Computed values

At the PBEsol level, a (100) film of MoPt (about 9 Å thick ({0001} on the underlying hexagonal axes), with Ti for the outermost Mo) shows a work function of 4.72 eV.
According to PBEsol, the (100) facet of tetragonal Pd2CaAs2 in I4/mmm (4.3 Å thick film) has a work function of 4.23 eV.